Compound, Space group, System, Theory, Remark, Result
Sr4Zn3Si3O13, P-43n, -, DFT-HSE06, -, calculated electronic band gap 4.85 eV
Sc3TaFe8, P-4m2, -, DFT-r2SCAN, -, mass density 7.42 g cm⁻³; energy above the convex hull of competing phases -15 meV per atom; E_coh per atom 4.94 eV/atom; density of states at the Fermi energy 0.35 per eV per atom
MoSeS, "P3m1, trigonal", point defect V(Mo) (q = 0), r²SCAN+rVV10, -, vacancy-induced change in total magnetic moment 0.00 μB
Er4Rh3Pt9, Pm-3m, -, DFT-r2SCAN, 4f moments left out; the magnetic order is undecided, largest site-resolved magnetic moment 0.30 μB; spontaneous magnetization 0.06 T; absolute spin polarisation at the Fermi level 8 %; energy change from FM to the most stable non-FM ordering 4 meV per magnetic atom